DFT results

Calculations on the aqueous cleavage of the Al-O bond of Al(OH)2(H2O)-OSi(OH)3 (a cluster model of a silicate of Al) by oxalic acid (microsolvated by 3 extra waters, 1 mol/L etchant, metal binds the entering ligand first) with ωB97M-V/SMD//B3LYP-D4 (remark: this method missed its lab check; the change with temperature is unreliable; the metal has fewer neighbors than in many solids, so may react far more easily than its film; the metal may hold too few waters; ωB97M-V's barriers on metals are below measured ones; forms with a further bridge, which can be much lower, were left out) yield a Δ‡G at 80 °C (greatest increase from the reactants or any preceding local minimum) of 57.2 kJ mol⁻¹ and a log10 of the pseudo-first-order Eyring rate constant per bond in s⁻¹ at 80 °C and 1 mol/L etchant of 4.4.
With harmonic transition-state theory on RPBE//rev-vdW-DF2, we obtain for CH<sub>2</sub>NH* dissociation to CH<sub>2</sub>* + NH* on Al<sub>3</sub>Ta(110)-Al a log10(k<sub>1</sub>/s⁻¹), forward step, T = 200 °C of 5.0, a log10(k<sub>1</sub>/s⁻¹), forward step, T = 300 °C of 6.5, a log10(k<sub>1</sub>/s⁻¹), forward step, T = 400 °C of 7.6, a log10 of the reverse rate coefficient in s⁻¹ per surface site at 300 °C, for unit coverages of the reacting species of -2.6 and a log10 of the fraction of gas-phase collisions with the surface that lead to reaction at 300 °C of -4.9.
Calculations on wurtzite AlN alloyed with Lu at 4.17% of the cation sites (unstressed, one Al<sub>46</sub>Lu<sub>2</sub>N<sub>48</sub> SQS, +P to −P along the lowest unconstrained path located, 48 f.u. switched) with HSE06 on r2SCAN+rVV10 geometries (remark: not checked against measurements) yield an energy barrier for polarization reversal of 82.5 meV per formula unit.
With GGA-PBEsol, we obtain for TiO<sub>2</sub> with a rutile-type crystal structure ((100) film clamped to the lattice of RuO2, space group Pnn2, the ideal rutile cell's axes) (remark: not checked against measurements) a lattice constant a of 4.578 Å, a cell parameter along the b axis of 4.466 Å, a c of 3.094 Å and a cell volume per formula unit of 31.63 Å3.
With r2SCAN-D4//ωB97X-D3(BJ), we obtain for the gas-phase ion-pair formation e⁻ + InMe2(StBu) → InMe2⁺ + StBu⁻ + e⁻ (remark: not checked against measurements) a thermochemical onset at 0 K of 7.01 eV.
Calculations on a C atom (bonded to H and 2 C; one of 3 alike) of intact adsorbed pyridine on dried amorphous SiO2, with strained, exposed Si and 1.4 free OH per nm² (coverage 0.69 per nm²) with r2SCAN ΔSCF on r2SCAN+rVV10 geometries (remark: not checked against measurements; one small patch, and a learned potential made the glass; the surface is metastable, as it has a lower form) yield an initial-state part of the C 1s shift (relative to C bonded to H and 2 C in gaseous pyridine, 1.39 and 1.39 Å from its heavy neighbours) of 2.01 eV.
Calculations on the gas-phase dissociation Ru(OMe)⁻ → Ru⁻ + OCH3 with ωB97M-V//ωB97X-D3(BJ) (remark: not checked against measurements; unsure, as CCSD(T) disagrees; a ground state's spin is unsure; an atom's spin-orbit lowering may be too small) yield a 0 K dissociation energy of 2.76 eV.
With r2SCAN+rVV10, we obtain for a substrate-free Hf<sub>0.5</sub>Zr<sub>0.5</sub>O<sub>2</sub> film 8 cation layers thick, cut parallel to the (100) plane of the tetragonal P42/nmc crystal (bare slab biaxially strained by +1.5%, Hf and Zr on alternating cation planes, indices based on a 3.6 × 3.6 × 5.2 Å unit cell) (remark: not checked against measurements; the film left that phase as it relaxed, and what it became depends on the search) an interlayer spacing between cation layers 1 and 2 (numbered from the surface, averaged over both faces) of 1.115 Å, an interlayer spacing between cation layers 2 and 3 (numbered from the surface, averaged over both faces) of 2.485 Å, an interlayer spacing between cation layers 3 and 4 (numbered from the surface, averaged over both faces) of 1.265 Å and an interlayer spacing between cation layers 4 and 5 (numbered from the surface, averaged over both faces) of 2.381 Å.
With r2SCAN+rVV10, we obtain for charge-compensated Ba-doped tetragonal Hf<sub>0.5</sub>Zr<sub>0.5</sub>O<sub>2</sub> (P42/nmc) with Ba on 6.25% of cation sites and vacancies on 3.12% of O sites (fully relaxed, single Hf<sub>15</sub>Zr<sub>15</sub>Ba<sub>2</sub>O<sub>62</sub> SQS) (remark: the tetragonal cell is distorted, and is tetragonal only on average) a mean Bader charge on Ba atoms of 1.54 e, a mean Bader charge on Hf atoms of 2.72 e, a mean Bader charge on Zr atoms of 2.69 e and a mean Bader charge on O atoms of -1.36 e.
Calculations on the antiphase domain boundary on (110) in cubic RuTi (space group Pm-3m) (R = 1/2[1-11]) with LDA on r2SCAN geometries (remark: the same calculation in r2SCAN missed its lab check) yield a planar fault energy of 1324 mJ/m².
With r2SCAN+rVV10, we obtain for Ni single atom + V_Se(top) in free-standing GaSe monolayer (at the transition state for crossing the sheet) an out-of-plane position relative to the sheet centre plane of -1.10 Å, a Bader partial charge of nickel of 0.01 e, a Hirshfeld magnetic moment of Ni of 0.00 Bohr magnetons, a spin moment of the whole cell (N↑ − N↓) of 0 Bohr magnetons, a shortest Ni-Ga distance of 2.21 Å and a shortest Ni-Se distance of 2.50 Å.
Calculations on the reaction Si-O + HF → Si-F + H-O of one molecule with one Si-O bond in amorphous organosilicate dielectric (SiCOH) containing one -CH3 group per silicon atom (simulated as Si<sub>22</sub>C<sub>22</sub>O<sub>33</sub>H<sub>66</sub>) (local geometry of one 1.63 Å bond selected for low product-state energy: target Si linked to 3 O and 1 C, outgoing O to 2 Si with a bridging angle of 135°) with transition-state theory on r2SCAN+rVV10 (remark: not checked against measurements; the glass is a bond-switching model; no tunnelling or back reaction) yield a decadic logarithm of the kinetic prefactor in s⁻¹ with the zero-point vibrational term at 900 °C of 12.3.
With r²SCAN, we obtain for the substitutional Ru-P pair (both on Cu sites) in cubic Cu (space group Fm-3m) (separated by 3.63 Å, their lattice sites by 3.57 Å, 4 host atoms adjacent to both, 108-site supercell) a minimum P-Cu distance of 2.52 Å and a displacement of P from the ideal lattice site of 0.01 Å.
Calculations on the wet chemical oxidation of the Ge-Si bond in SiGe (cluster model Ge(SiH<sub>3</sub>)(OH)<sub>2</sub>-SiH<sub>3</sub>) by aqueous H<sub>2</sub>O<sub>2</sub> (microsolvated by 6 additional H2O, c(etchant) = 1 mol/L, oxidation in multiple steps) with PBE0-D3(BJ)/SMD//B3LYP-D4 (remark: this method missed its lab check; ωB97M-V's barriers for Ge and SiGe are far above those from measured etch rates) yield a Δ‡G at 25 °C (greatest increase from the reactants or any preceding local minimum) of 76.7 kJ mol⁻¹ and a log10 of the pseudo-first-order Eyring rate constant per bond in s⁻¹ at 25 °C and 1 mol/L etchant of -0.6.
Calculations on the gas-phase ion-pair formation e⁻ + CoOI → CoI⁺ + O⁻ + e⁻ with PBE0-D3(BJ)//ωB97X-D3(BJ) (remark: not checked against measurements; an electronic state is unsure) yield a thermochemical onset at 0 K of 10.80 eV.
With HISS, we obtain for As on Ga's site near the interface of Al2O3 on As-terminated In0.5Ga0.5As(001) (2.2 Å into the In0.5Ga0.5As from interface 2, the lower As-terminated (001) face of In0.5Ga0.5As against Al2O3, at a site bonded to 4 As) (remark: one site in one model; the same calculation in HSE06 missed its lab check) an ε(+1/0) − E<sub>VBM</sub>, In<sub>0.5</sub>Ga<sub>0.5</sub>As of 0.46 eV.